First-principles data

## tetragonal ruthenium monoboride (RuB) (I4_1md), (100) slab, film thickness 8.5 Å
GGA-PBEsol results
work function Φ: 4.75 eV

## VTaC2, (100) slab, ca. 13 Å thick
HSE06 results
work function Φ: 3.81 eV

## Zr4NbZn5 (P4/mmm), (110) surface, 4.8 Å film
HSE06 results
work function Φ: 4.32 eV

## cubic Ti3Sb (Pm-3m), (111) slab, film thickness 7.1 Å
r²SCAN results
work function Φ: 4.01 eV

## monoclinic La3In2Ga2 (C2/m), (010) slab, film thickness 4.1 Å
optB88-vdW results
work function Φ: 2.77 eV

## V3Ga2, (100) slab, ca. 10 Å thick, outermost gallium exchanged for indium
r²SCAN results
work function Φ: 4.41 eV

## tetragonal Pd5Cu4 (I4/mmm), (101) slab, film thickness 10.1 Å
r²SCAN results
work function Φ: 4.85 eV

## rhombohedral BaRhCu2 (R3m), (11-20) slab, film thickness 8.6 Å
HSEsol+SOC results
work function Φ: 2.95 eV

## rhombohedral YScPd4Sn2 (R-3m), (11-20) slab, film thickness 6.9 Å
r²SCAN results
work function Φ: 3.80 eV

## orthorhombic Sr4Ag (Fdd2), (010) slab, film thickness 7.5 Å
EV93 results
work function Φ: 2.30 eV

## ordered Hf0.5Zr0.5STe, Te-site Sb (Sb_Te) in a sheet, 8.33% Sb doping
r²SCAN results
remark: doubtful
work function Φ: 5.39 eV

## TiPdGe (P63mc), (11-20) surface, 8.4 Å film
r²SCAN results
work function Φ: 4.37 eV

## rhombohedral SrCaRhGa (R3m), (11-20) slab, film thickness 8.5 Å
GGA-PBEsol results
work function Φ: 3.12 eV

## tetragonal ZrVGe (I4/mmm), (001) slab, film thickness 7.2 Å
mBEEF results
work function Φ: 3.06 eV

## La3Ni2N3P2 (I4/mmm), (100) surface, 7.5 Å film
GGA-PBEsol results
work function Φ: 2.86 eV

## Ta3WMo2, (100) film, about 9 Å thick (on the ordered crystal's own axes), with Nb for the outermost Mo
r²SCAN results
work function Φ: 4.87 eV

## tetragonal TaPt (P4/nmm), (110) slab, film thickness 11.8 Å
r2SCAN+D3(BJ) results
work function Φ: 4.78 eV

## Au2Al, (001) slab, ca. 11 Å thick, outermost gold exchanged for copper
GGA-PBEsol results
work function Φ: 4.37 eV

## YSc2Pd4In (R-3m), (10-10) surface, 4.0 Å film
MS-PBEl results
work function Φ: 3.11 eV

## Sc4Ir2Si, (0001) film, about 15 Å thick (on the ordered crystal's own axes)
LDA results
work function Φ: 2.86 eV

## orthorhombic CaAg2Ga (Pnma), (100) slab, film thickness 7.7 Å
r²SCAN results
work function Φ: 2.89 eV

## Zr4NS, (110) slab, ~8 Å thick ({100} of the parent tetragonal lattice)
HISS+SOC results
work function Φ: 3.06 eV

## VCr (Cmmm), (010) surface, 4.1 Å film
r2SCAN+rVV10 results
work function Φ: 4.95 eV

## trigonal Rb2NaMnH6 (P-3m1), (11-20) slab, film thickness 5.9 Å
GGA-PBEsol results
work function Φ: 1.72 eV